Calculated properties

SrPbMo$_{2}$O$_{8}$ (space group I$\bar{4}$) (+0.8% uniaxial strain along [001]) was studied in MACE-MPA-0 (machine-learned potential), where its cell volume per atom equals 15.6 Å³/atom.

Ga3PBiSb (space group P3m1) was studied in PET-OMat-S (machine-learned potential), where its cell volume per atom equals 28.1 Å³/atom.

Ru3RhPt2 (space group P3m1) was studied in LDA, where its cell volume per atom equals 13.8 Å³/atom.

InGa$_{3}$Al$_{3}$As$_{7}$ (space group R3m) was studied in r2SCAN, where its cell volume per atom equals 23.6 Å³/atom.

ordered Ge$_{0.5}$Si$_{2.5}$N$_{4}$ (space group F$\bar{4}$3m) was studied in AM05, where its cell volume per atom equals 8.6 Å³/atom.

Within PBEsol, LaCu2BiS4 (space group P2/m) is found to have a cell volume per atom of 19.9 Å³/atom.

Sr$_{3}$HfTiO$_{7}$ (space group I4mm) (+0.75% biaxial strain in the (110) plane) was studied in SevenNet-0 (machine-learned potential), where its cell volume per atom equals 14.3 Å³/atom.

Within HSE12s, CuAuLi$_{8}$ (space group I4$_{1}$/a) is found to have a cell volume per atom of 16.6 Å³/atom.